the aqueous cleavage of the Si-H bond of Si(SiH3)2(OH)-H (a cluster model of silicon) by OH⁻ with N(CH3)4⁺, 3 further explicit waters, etchant at 1 mol/L, its parts already together, associative path / ωB97M-V/C-PCM//B3LYP-D4 (remark: this method missed its lab check; rough, as its top isn't a saddle) / Gibbs energy barrier at 25 °C (largest rise from the reactants or any minimum reached first): 50.4 kJ/mol / log10 of the Eyring rate per bond in s⁻¹ (25 °C, 1 mol/L of preassociated etchant): 4.0
the aqueous cleavage of the Al-Sb bond of AlCl2(H2O)-SbH2 (a cluster model of AlSb) by acid hydrolysis with H3O⁺, 3 further explicit waters, etchant at 1 mol/L, an alternative to the lowest path found, hydrolysis / LC-ωPBE-D3(BJ)/SMD//B3LYP-D4 (remark: this method missed its lab check; the metal has fewer neighbors than in many solids, so may react far more easily than its film; the metal may hold too few waters; ωB97M-V's barriers on metals are below measured ones) / Gibbs energy barrier at 25 °C (largest rise from the reactants or any minimum reached first): 40.4 kJ/mol
the aqueous oxidation of the Ge-H bond of Ge(SiH3)2(OH)-H (a cluster model of SiGe) by HO2⁻, 3 further explicit waters, etchant at 1 mol/L, an alternative to the lowest path found, multistep oxidation / ωB97M-V/C-PCM//B3LYP-D4 (remark: this method missed its lab check; rough, as a constrained structure stands in for a saddle; probably too high, as this functional overestimates saddles with a long O-O bond; ωB97M-V's barriers for Ge and SiGe are far above those from measured etch rates) / Gibbs energy barrier at 25 °C (largest rise from the reactants or any minimum reached first): 113.8 kJ/mol
H3O⁺-assisted hydrolysis of the Hf–N bond of HfF3-NH2 (a model cluster for the oxidized hafnium nitride surface) in water, reactants plus 3 explicit H2O, etchant conc. 1 M, hydrolysis route / DLPNO-CCSD(T)/CBS//B3LYP-D4 plus ωB97M-V/SMD solvation (remark: this method missed its lab check; the metal has fewer neighbors than in many solids, so may react far more easily than its film; the metal may hold too few waters; ωB97M-V's barriers on metals are below measured ones) / Gibbs energy barrier at 25 °C (largest rise from the reactants or any minimum reached first): 47.9 kJ/mol / log10 of the Eyring rate per bond in s⁻¹ (25 °C, 1 mol/L of etchant): 4.4